DFT results

When ordered CdS0.5Te0.5 (No. 26) is calculated with HSE, the calculated band gap is 1.50 eV.
We ran DD-r2SCANH on CsPb2F5 (No. 139) and found that its calculated band gap is 6.27 eV.
We ran PBEsol+DMFT on RbMgCrI6 (No. 149) and found that its calculated band gap is 1.39 eV.
We ran HSE on Rb2In2As2O (No. 12) and found that its calculated band gap is 1.55 eV.
When Ti2Cu3 (No. 139) (+1% (001) biaxial strain, out-of-plane dimension fixed) is calculated with GGA-PBEsol, the calculated band gap is 0.00 eV.
When As2OS2 (No. 129) is calculated with HISS (remark: doubtful: the k-points may have missed a band edge, or a crossing of bands), the calculated band gap is 0.24 eV.
We ran LAK on Co4PtAl5 (No. 123) and found that its calculated band gap is 0.00 eV.
We ran HSE on La2NAs (No. 129) and found that its calculated band gap is 0.34 eV.
We ran M06-2X on Ga4Se3S (P63mc) and found that its calculated band gap is 4.11 eV.
When Fe5Ni6Al (No. 71) (uniaxial [001] strain of -0.75%) is calculated with HSE, the calculated band gap is 0.00 eV.
When ZnCdNbN3 (No. 8) is calculated with HSE, the calculated band gap is 2.87 eV.
We ran HSE06+D3 on ScGaCl6 (C2) and found that its calculated band gap is 4.79 eV.
We ran HSE06+D3(BJ) on CH3SnNO (No. 62) and found that its calculated band gap is 5.96 eV.
When MnFePtCo (No. 44) (uniaxial [100] strain of -3.6%) is calculated with PBEsol+DMFT, the calculated band gap is 0.00 eV.
When AgGaTeS (No. 24) is calculated with GGA-PBEsol, the calculated band gap is 0.51 eV.
We ran optB88-vdW on TaW2 (No. 227) and found that its calculated band gap is 0.00 eV.